Computed values

With DFT (LDA), we obtain for TiRhCoSn(110) surface (F4̄3m, #216) (6.5 Å film) (remark: not the ground state) a work function φ of 4.3 eV.